When Ca₃Se₂S (Immm) is calculated with r2SCAN+rVV10 and r2SCAN, the strongest infrared line is 217 cm-1, the strongest infrared line's intensity is 549 km/mol, the total infrared intensity is 2108 km/mol and the highest polar longitudinal frequency is 309 cm-1.